Crystal & System & Functional & Remark & Result \\
\hline
amorphous In-Ga-Zn-O (In:Ga:Zn = 3:2:1) & O atom (bonded to 1 In, 1 Ga and 1 Zn; 3.62 Å from the defect) at an O vacancy holding two H (charge 0; as two H on metals; the missing O was bonded to 2 In and 1 Zn; nearest metals In at 2.0 Å, Zn at 2.3 Å, In at 2.4 Å, Ga at 2.8 Å and Ga at 3.4 Å) & LAK on r2SCAN geometries & such values missed their lab check; a learned potential made the glass & quadrupole coupling C_Q of ¹⁷O 3.17 MHz \\
bare α-Al2O3(0001) & surface O atom (bonded to 5 Al; 2.1 Å below the adsorbate-free surface's top heavy atom; one of 3 alike) beside reacted SiMeCl3 (split into CH3Cl2Si (on Al and O) and Cl (on Al)), coverage 0.73 per nm² & r2SCAN on r2SCAN+rVV10 geometries & other products may be lower & Bader charge of O (ground state) -1.70 e; Bader charge of O (with the core hole, counting its charge) -0.99 e; range of the initial-state O 1s shifts over the like atoms (highest less lowest) 0.28 eV \\